the reaction CH3CH2OH* → CH3CHOH* + H* on Ru(0001) precovered with 5.9 CH3 per nm², 1.02 nm² cell by rev-vdW-DF2 (remark: not checked against measurements) → reaction energy (each species adsorbed separately) -0.03 eV
beta-Ga2O3 [C2/m], Li on Ga's site next to a vacancy of O, charge +2, spin 1, on the Ga site with 4 O at a mean 1.84 Å and the O site with 3 Ga at a mean 1.91 Å, about Cs symmetry, nucleus: Ga with 4 O at 1.82 to 1.86 Å, 3.3 Å from the atom with the most spin by DD-PBE0 on HSE06 geometries → quadrupole coupling eQVzz/h of ⁶⁹Ga -19.8 MHz, net spin on the atom (in its Voronoi cell) -0.004 electrons
non-crystalline SiO2 carrying 4.1 OH per nm² of surface, C atom (in a molecule with no bond to the surface; bonded to H and 2 C; one of 5 alike) of intact adsorbed PhSH, coverage 0.69 per nm² by PBEsol ΔSCF on r²SCAN+rVV10 geometries (remark: not checked against measurements; one small patch, and a learned potential made the glass; the surface is metastable, as it has a lower form) → core-level C 1s binding-energy shift (relative to C bonded to H and 2 C in gaseous PhSH, a mean over 5 such atoms) -0.70 eV
ferroelectric orthorhombic hafnium dioxide, complex formed by a Ti atom occupying a Hf lattice site and a Zr atom occupying a Hf lattice site, charge +1, spin 1/2, about C1 symmetry, nucleus: Hf with 7 O at 2.02 to 2.22 Å, 3.16 Å from the atom with the most spin by r²SCAN on HSE06 geometries (remark: hardly checked against measurements for such a metal; a lower, rearranged state exists; the electron may be partly the host's own; the isotropic part lacks core polarization) → isotropic ¹⁷⁷Hf hyperfine coupling a -4.49 MHz, axial ¹⁷⁷Hf hyperfine coupling b (A∥ = a + 2b) 0.21 MHz
the gas-phase dissociation V(tBu)Cl3 → V(tBu)Cl2 + Cl by r²SCAN-D4//ωB97X-D3(BJ) (remark: not checked against measurements) → bond dissociation energy at 0 K 3.77 eV
the reaction RhF6(g) + 3/2 SiH4(g) → Rh(s) + 3/2 SiF4(g) + 3 H2(g) by CCSD(T) with measured sublimation enthalpies → reaction enthalpy at 298 K -18.96 eV
Si3H8* → SiH3SiHSiH3* + H* on Si-terminated C54-TiSi2(111) with 15.4 F/nm² preadsorbed, 1.36 nm² cell by r²SCAN+rVV10//rev-vdW-DF2 (remark: the same calculation in rev-vdW-DF2 missed its lab check on clean surfaces' barriers; the surface itself rearranges; the layer rearranges into a lower form than its reference; an adsorbed state may be short-lived; it may split as it lands; the layer has a lower arrangement that the search missed; counts from the reactant's rearranged layer; the top may be too high, as its layer is in a higher form than the reactant's; may include a further rebuilding of the surface) → activation barrier from the adsorbed reactant 2.60 eV
substitutional Rh on one Si site 4.1 Å below the Si-terminated NbSi2(10-12) surface by rev-vdW-DF2 → height of Rh above the clean surface's top atoms -3.98 Å, displacement of Rh from the lattice site 0.16 Å, distance from Rh to the nearest Si 2.48 Å, distance from Rh to the nearest Nb 2.66 Å, Bader charge of Rh -0.87 e, largest displacement of a host atom 0.23 Å
wurtzite AlN [P63mc], Sc on Al's site next to Ti on Al's site, charge 0, spin 1/2, about Cs symmetry by HSE06 → net spin on all the Al atoms 0.04 electrons, net spin on all the N atoms 0.09 electrons, net spin on all the Sc atoms 0.03 electrons, net spin on all the Ti atoms 0.83 electrons
BaF2(111), reaction Ba(TMEDA)* + 2 F* → Ba vacancy + BaF2(TMEDA)(g) (TMEDA = tetramethylethylenediamine) at a top Ba atom (originally bonded to 7 F), 1.48 nm² cell by r²SCAN+rVV10 (remark: not checked against measurements) → desorption energy of the etch product 5.68 eV
ZrO2:Er (Pca2₁, 6.25% cation-site substitution, 1.56% of O sites vacant for charge balance), (111) film at -2% biaxial strain, one quasi-random Zr30Er2O63 cell, uniform polarization reversal with the polar and spacer layers swapping roles by r²SCAN+rVV10 (remark: 4f levels left out) → volume per cation site (at the transition state) 33.66 Å³, calculated band gap (at the transition state) 4.0 eV
Si on the Cu site at the metastable θ-CuAl2(001) (Al-terminated)‖WC-type TaN(0001) (N-terminated) coincidence interface, substituting on the most open Cu site, one solute atom per 1.08 nm², matched at 3:15 surface cells, rotated by 15°, TaN strained by 0.1% and -3.7% by r2SCAN (remark: not checked against measurements; an idealized interface, with no sites tried inside the TaN; the clean interface may be only metastable; a lower structure may exist) → segregation energy from a substitutional site in bulk CuAl2 (negative if bound) -0.36 eV